Computed values

Within HSE06 with spin–orbit coupling, p-type conduction in PtGeSe3 in C2/m is found to have a Seebeck coefficient at 600 K (doping 1e+18 per cm³) of 564 μV/K, a Seebeck coefficient at 600 K (doping 1e+19 per cm³) of 367 μV/K, a Seebeck coefficient at 600 K (doping 1e+20 per cm³) of 177 μV/K and a Seebeck coefficient at 600 K (doping 1e+21 per cm³) of 42 μV/K.

SrSnOTe in Pnma was studied in r2SCAN+rVV10 and r2SCAN, where its electron Frohlich coupling equals 1.89, its electron polaron binding equals 45 meV, its hole Frohlich coupling equals 1.85, its hole polaron binding equals 43 meV and its mean longitudinal polar phonon equals 23 meV.

Within r2SCAN+U and HSE06, Ca2Mn2Si4O11(OH)4·2H2O in C2 is found to have a static dielectric constant of 7.2.

gadolinium bismuth gold oxide (GdBi2AuO6) in P2/m was studied in r²SCAN, where its highest phonon frequency equals 625 cm-1, its highest longitudinal phonon frequency at gamma equals 616 cm-1, its mean phonon frequency equals 282 cm-1, its Debye temperature of the mean phonon frequency equals 541 K, its widest phonon gap equals 0 cm-1 and its zero point energy equals 52.4 meV/atom.

Within r²SCAN, Ti8CN7 in Fm-3m (at 600 K) is found to have a frequency below which heat is carried (50%) of 142 cm-1 and a frequency below which heat is carried (90%) of 213 cm-1.

Within r2SCAN+rVV10 and r2SCAN, ordered CdSe0.75S0.25 in Pmn21 is found to have an elastic constant (C44) of 12.4 GPa, an elastic constant (C55) of 12.5 GPa and an elastic constant (C66) of 13.5 GPa.

Ag2AlBO4 in I-4 (at 300 K) was studied in r²SCAN, where its lattice thermal conductivity (a) equals 2.9 W/(m K), its lattice thermal conductivity (b) equals 2.9 W/(m K) and its lattice thermal conductivity (c) equals 2.5 W/(m K).

Within r²SCAN, Ba2As2O5 in P21/c is found to have a volume of 17.8 Å³ per atom.